Calculated properties

Task: estimate the r2SCAN result for an O atom (bonded to 1 In and 3 Zn; 3.98 Å from the defect) at interstitial H (charge +1; as a hydroxyl; nearest metals In at 2.6 Å, Zn at 2.7 Å, In at 2.7 Å, Ga at 2.7 Å and In at 2.8 Å) in amorphous indium gallium zinc oxide with an atomic ratio of In:Ga:Zn = 3:1:1 (remark: not checked against measurements; a learned potential made the glass; without the cell's charged background, about 0.2 eV higher per unit of positive charge; with the core hole its sign may differ).
Answer: initial-state O 1s core-level binding energy shift relative to the O average in the defect-free film -0.05 eV and initial-state contribution to the O 1s binding energy shift, referenced to the same atom with no defect present 0.10 eV

Q: What does r2SCAN+rVV10 give for wz-AlN:Mg,Si with 8.33% Mg and 8.33% Si as percentages of all cation sites ((0001) film, in-plane biaxial strain +3%, a single quasi-random Al40Mg4Si4N48 configuration)?
A: The effective CN of N is 3.8 and the average bond length of N is 1.906 Å.

Q: What does r2SCAN+rVV10 give for a C atom (in C3H9Si; bonded to 3 H and Si; one of 3 alike) of the adsorbed product of the step O-H* + SiMe3(NMe2) → O-SiMe3* + HNMe2 on hydroxylated (0001) surface of hexagonal La2O3 with 10.0 OH groups per nm² (adsorbate coverage of 0.83 per nm²) (remark: one of several forms of this termination; the surface is metastable, as it has a lower form; the product may have lower forms)?
A: The distance from C to its nearest bonded H neighbour is 1.09 Å, the maximum C–H bond length is 1.10 Å, the C–Si bond length is 1.88 Å and the height z (z = 0 at the top heavy atom of the adsorbate-free surface) is 1.7 Å.

Q: What does optB88-vdW//rev-vdW-DF2 give for the (103) surface of ZrAl3 (space group I4/mmm) (outer planes as cut: Al/Zr/Al/Al at depths of 0.0/0.5/0.8/1.2 Å, axes: 4.0 × 4.0 × 17.3 Å) (remark: not checked against measurements)?
A: The work function φ is 4.4 eV.
In experiments on ZrAl3 (phase not stated), the work function is 3.31 eV (1400 K, approximate).

Q: What does PBEsol give for titanium-doped ZrO2 in the polar Pca2_1 phase, Ti on 6.25% of cation sites (Zr30Ti2O64 SQS (one configuration), (001) film, in-plane strain -1% biaxial, single domain, long axis labelled 1, polarization axis labelled 3 with its sense taken from the fluorite parent) (remark: not checked against measurements)?
A: The piezoelectric stress coefficient e33 is -1.38 C m⁻², the piezoelectric stress coefficient e31 is -1.65 C m⁻², the piezoelectric stress coefficient e32 is -2.08 C m⁻², the piezoelectric stress coefficient e15 is -0.27 C m⁻² and the piezoelectric stress coefficient e24 is 0.88 C m⁻².

Task: estimate the transition-state theory on r2SCAN+rVV10 (no better than guessing on published processes) result for the initial uptake of TaCl5 with no inhibitor on bare tungsten(110) versus amorphous SiO2, OH coverage 4.1 nm⁻² (precursor gas at 10 Pa) (remark: this method missed its lab check on sticking probabilities; first steps on ideal surfaces, not a film's selectivity; one patch of a glass that a learned potential made; the slab has a lower form; this approach missed its lab check on selectivity; uptake on W(110) may be too high).
Answer: log10(R_W(110)/R_SiO2) for uptake at 250 °C 0.0, log10(R_W(110)/R_SiO2) for uptake at 400 °C 0.2 and log10(R_W(110)/R_SiO2) for uptake at 550 °C 0.4

Task: estimate the HSE06 on r2SCAN+rVV10 geometries result for lutetium-doped wurtzite Al0.67Sc0.33N (4.17% of cation sites) (zero stress, single Al30Sc16Lu2N48 SQS, lowest-energy unconstrained switching path found, 48 f.u. reversed) (remark: not checked against measurements).
Answer: polarization reversal barrier 59.4 meV per formula unit

Task: estimate the RPBE result for the point defect O_i in rock-salt TiN (space group Fm-3m) (in the most stable geometry along its diffusion pathway) (remark: not checked against measurements).
Answer: Ω_rel 12.4 Å^3